Calculated properties

We ran RPBE//rev-vdW-DF2 on the reaction AlH2(acac)* → AlH(acac)* + H* on Ni(111) (acac: acetylacetonate) and found that its energy of the transition state relative to the gas-phase reactant is -0.12 eV.

We ran rev-vdW-DF2//r2SCAN+rVV10 on the etch step (*Si)3Si• + BCl3(g) → (*Si)3SiCl + BCl2(g) (the dangling bond taking Cl from BCl3) on Si(111), with one F on each top Si atom (1.15 nm² cell) (remark: r2SCAN+rVV10 missed its lab check on barriers; semilocal DFT tends to lower or remove radicals' barriers) and found that its activation barrier (from the adsorbed state) is 0.98 eV, its transition-state energy (relative to the separated reactants) is 0.71 eV, its reverse barrier (from the adsorbed products) is -0.01 eV and its overall barrier (largest rise from any state to a later one, desorption included) is 1.19 eV.

When the (N<sub>i</sub> + F<sub>C</sub>) complex in 4H-SiC (4H polytype, charge +1, spin 1/2, on the hexagonal site of C, about Cs symmetry, nucleus: C with 4 Si at 1.87 to 1.90 Å, 2.53 Å from the atom with the most spin) is calculated with PBEsol on HSE06 geometries (remark: a lower, rearranged state exists), the isotropic ¹³C hyperfine coupling a is 25.2 MHz, the axial ¹³C hyperfine coupling b (A∥ = a + 2b) is 10.2 MHz and the net spin on the atom (in its Voronoi cell) is 0.095 electrons.

When the reaction O-SiH(NMe2)2* → O-SiH2(NMe2)* + MeN=CH2 (β-hydride elimination; following O-H* + SiH(NMe2)3 → O-SiH(NMe2)2* + HNMe2; the grafted Si is bonded to one O of the surface) on α-cristobalite SiO2(101) with 4.9 single silanols per nm² (1.63 nm² cell) is calculated with r2SCAN+rVV10, the length of the new Si-H bond in the product is 1.49 Å.

We ran PBEsol + non-self-consistent spin-orbit coupling on rescaled r2SCAN geometries on a freestanding 1.94-nm-thick (100)-oriented thin film of AlRu (Pm-3m) (13 atomic layers, both faces Al-terminated, 300 K, current along [010]) (remark: not checked against measurements) and found that its ballistic conductance per width is 25.1 G₀/nm, its ballistic conductance per cross-sectional area is 1.00 ×10¹⁵ S/m², its ratio to the bulk's ballistic conductance per area is 0.794 and its ratio to the bulk's conductivity (at the same constant relaxation time) is 0.747.

When the reaction Si-O + H2 → Si-H + H-O of one molecule with one Si-O bond in porous low-k organosilicate glass (SiCOH) with two methyl groups per three Si atoms (simulated as Si<sub>27</sub>C<sub>18</sub>O<sub>45</sub>H<sub>54</sub>) (at one 1.63 Å bond picked as typical, with the attacked Si bonded to 3 O and 1 C, and the leaving O to 2 Si at an angle of 133° to the bond, at the transition state) is calculated with r2SCAN+rVV10 (remark: the glass is a bond-switching model), the imaginary wavenumber with the rest of the glass held still is 726 cm-1, the distance from the attacked Si to the leaving O is 1.92 Å, the distance from the attacked Si to the molecule's attacking H is 1.70 Å, the distance from the molecule's attacking H to the transferred H is 1.15 Å and the distance from the leaving O to the transferred H is 1.10 Å.

When a struck Si lattice atom in Si<sub>3</sub>N<sub>4</sub> (β-Si3N4 structure, bonded to 4 N, 182-atom cell at 0 K, kicked about 3° off [-1010], 55° from pointing at a bonded neighbour, on a line that passes 0.9 Å from the N atom 3.2 Å ahead, one trajectory after a recoil of 74 eV) is calculated with r2SCAN molecular dynamics, the potential energy over the perfect crystal's (at 3.5 fs) is 7.76 eV, the potential energy over the perfect crystal's (at 5.05 fs) is 11.40 eV, the potential energy over the perfect crystal's (at 7.2 fs) is 16.31 eV, the potential energy over the perfect crystal's (at 11.25 fs) is 33.60 eV, the potential energy over the perfect crystal's (at 16.58 fs) is 28.39 eV and the potential energy over the perfect crystal's (at 24.35 fs) is 31.03 eV.

We ran transition-state theory on CCSD(T)//PBE0-D3(BJ) on the gas-phase reaction Al(NEtMe)3 → AlH(NEtMe)2 + MeN=CHMe (remark: not checked against measurements) and found that its log10 of the high-pressure rate constant in s⁻¹ (200 °C) is -5.4, its log10 of the high-pressure rate constant in s⁻¹ (300 °C) is -2.2 and its log10 of the high-pressure rate constant in s⁻¹ (400 °C) is 0.1.

When the reaction [C4H9S]* + Ru(tmm)(CO)3 → [C4H9S]Ru(tmm)(CO)2* + CO (Ru(tmm)(CO)3 = tricarbonyl(trimethylenemethane)ruthenium) at a full inhibitor layer of butanethiol (bound by BuSH + OH* → C4H9S* + H2O; 5.2 per nm²) on non-crystalline InGaZnO<sub>4</sub> with 6.9 surface OH groups per square nanometer (1.16 nm² cell) is calculated with HSE06-D3(BJ)//r2SCAN+rVV10 (remark: not checked against measurements; one patch of a glass that a learned potential made; the slab has a lower form), the reaction energy (from the separated reactants to the adsorbed products) is 2.54 eV and the reaction energy (from the separated reactants to the separated products) is 2.18 eV.

When CH3CHCH2 adsorbed on Si-terminated NiSi2(111) is calculated with rev-vdW-DF2 (remark: this method missed its lab check on binding energies), the harmonic free energy of adsorption at 10 Pa (200 °C) is 0.29 eV, the harmonic free energy of adsorption at 10 Pa (300 °C) is 0.57 eV and the harmonic free energy of adsorption at 10 Pa (400 °C) is 0.84 eV.

We ran r2SCAN+rVV10//rev-vdW-DF2 on the Al/Ir-terminated IrAl(110) surface with adsorbed Ir(CH<sub>3</sub>NC(CH<sub>3</sub>)NCH<sub>2</sub>) (remark: the same calculation in rev-vdW-DF2 missed its lab check) and found that its formation energy (against Ir(s), CH4(g), NH3(g) and H2(g)) is 5.41 eV.

When the reaction Al(iPr-amd)I2* → AlI2* + iPr-amd* on Al-terminated θ-CuAl2(001) (iPr-amd: N,N'-diisopropylacetamidinate) is calculated with harmonic transition-state theory on RPBE//rev-vdW-DF2 (remark: the saddle has no imaginary mode on a rigid slab; the surface itself rearranges; further bonds break past the saddle), the log10 of the backward rate constant in s⁻¹ (300 °C, per site at unit coverages) is -8.1 and the log10 of the reaction probability per collision from the gas (300 °C) is -27.0.

We ran r2SCAN ΔSCF on r2SCAN+rVV10 geometries on a Cl atom (in Cl5Si2; bonded to Si; Cl-Si 2.04 Å; one of 2 alike) of reacted Si2Cl6 (split into Cl5Si2 (on Hf and O) and Cl (on Hf)) on OH-terminated m-HfO<sub>2</sub>(-111) (terminal OH: 2.3 nm⁻², bridging OH: 2.3 nm⁻²) (coverage 0.76 per nm²) (remark: not checked against measurements; other products may be lower) and found that its core-level Cl 2p3/2 binding-energy shift (relative to Cl bonded to Si in gaseous Si2Cl6) is -1.84 eV, its initial-state part of the Cl 2p3/2 shift (relative to Cl bonded to Si in gaseous Si2Cl6) is -0.76 eV and its final-state (screening) part of the Cl 2p3/2 shift (relative to Cl bonded to Si in gaseous Si2Cl6) is -1.08 eV.

We ran r2SCAN+rVV10 on wurtzite AlN co-doped with Mg (25% of cation sites) and Si (25% of cation sites) (stress-free, one quasi-random Al24Mg12Si12N48 cell) and found that its longitudinal sound speed along c at open circuit is 10.63 km/s.

When the band of the Hf-O stretch of O bonded to two Al and Hf (mixed with the skeletal bend at Al bonded to six O; Al-O stretch of O bonded to two Al and Hf; one mode per cell) at the reacting site after the step O-HfCl3* + H2O → O-HfCl2(OH)* + HCl (earlier: HfCl4 binds at O-H and loses Cl as HCl) on hydroxyl-covered (0001) face of alpha-Al<sub>2</sub>O<sub>3</sub> with 15.3 bridged OH groups/nm² (1.4 nm² cell) is calculated with r2SCAN+rVV10 (remark: the product may have lower forms), the mean length of the stretching bonds is 1.979 Å, the Cartesian force constant between the bond's two atoms (along the bond) is 15.0 eV/Å² and the share of the named motion in the band is 33 %.

We ran scalar-relativistic ωB97M-V on the C–S pair (neutral atoms, isolated) (lowest electronic state found, head-on collision, by centre-of-mass energy) (remark: not checked against measurements) and found that its distance of closest approach (at 1000 eV) is 0.3022 Å.

We ran r2SCAN+rVV10 on a C atom (in C4H10AlO; bonded to H, O and 2 C) of reacted AlMe2(OiPr) (split into C4H10AlO (on Mo and O) and CH3 (on Mo)) on Mo(110), with half a layer of O in threefold hollows (2×1) (coverage 0.89 per nm²) (remark: other products may be lower) and found that its bond length C-H is 1.09 Å, its bond length C-O is 1.46 Å, its shortest bond length C-C is 1.51 Å, its longest bond length C-C is 1.52 Å and its height above the adsorbate-free surface's top heavy atom is 2.0 Å.

When the reaction Hf(OtBu)4 → C16H35HfO4* + H* (by C-H scission; Hf(OtBu)4 = tetrakis(tert-butoxo)hafnium) at a full inhibitor layer of acetylacetone (enol) (bound by Hacac → C5H7O2* + ½ H2; 2.7 per nm²) on clean copper (111) surface (1.48 nm² cell, gas at 10 Pa) is calculated with transition-state theory on r2SCAN+rVV10 (remark: not checked against measurements; the inhibitors move aside, over an unknown barrier; with estimated vibrations), the Arrhenius activation energy of the reaction from the adsorbed state (250 °C) is 1.23 eV, the log10 of the prefactor of the reaction from the adsorbed state in s⁻¹ (250 °C) is 11.6, the log10 of the rate constant of the reaction from the adsorbed state in s⁻¹ (250 °C) is -0.3, the log10 of the reverse rate constant in s⁻¹ (250 °C) is 4.9 and the log10 of the reaction probability per collision (250 °C) is -14.9.

When the gas-phase dissociative ionization e⁻ + GeH2(iBu) → GeH2 + iBu⁺ (rearranged) + 2 e⁻ is calculated with ωB97M-V//ωB97X-D3(BJ) (remark: not checked against measurements), the thermochemical threshold energy at 0 K is 8.35 eV.

When wurtzite AlN with Y on 33.3% of the cation sites ((0001) film at +3% biaxial strain, one quasi-random Al32Y16N48 cell, single domain) is calculated with LDA (remark: not checked against measurements), the piezoelectric constant e33 is 2.79 C/m², the piezoelectric constant e31 is -0.68 C/m², the piezoelectric constant e15 is -0.23 C/m² and the piezoelectric constant e31,f of a clamped film is -2.41 C/m².

We ran rev-vdW-DF2 with HSE06 band edges on Ti<sub>Ga</sub> in Al<sub>7</sub>GaN<sub>8</sub> (Cm) (an ordered alloy, with the pure elements as reservoirs) (remark: not checked against measurements) and found that its formation energy with Fermi level in mid gap is -1.53 eV and its most stable charge with Fermi level in mid gap is 1 e.

We ran RPBE on Co at the fcc Rh Σ5 (310)[001] symmetric tilt GB (one solute atom per 0.91 nm²) (remark: only its sign in r2SCAN was checked against measurements) and found that its Rice-Wang change in the work of separation per solute atom (negative if embrittling) (solute left where the cleavage finds it) is 0.18 eV.

We ran r2SCAN+rVV10 on monoclinic (P21/c) ZrO2 with Gd on 6.25% of the cation sites, Si on 3.12% of the cation sites and compensating vacancies on 1.56% of the O sites (stress-free, one quasi-random Zr29Gd2SiO63 cell) and found that its mean static permittivity (at fixed strain) is 19.6, its lowest principal static permittivity (at fixed strain) is 16.8, its middle principal static permittivity (at fixed strain) is 19.7 and its highest principal static permittivity (at fixed strain) is 22.3.

We ran HSE06 on r2SCAN+rVV10 geometries on a free-standing (01-11) film of 3 cation layers cut from hexagonal (P-3m1) La2O3 (indexed on a 3.9 × 3.9 × 6.1 Å cell, bare) (remark: not checked against measurements; the k-mesh can miss a band edge) and found that its electron affinity (from the bulk band edge, mean of both faces) is 0.22 eV.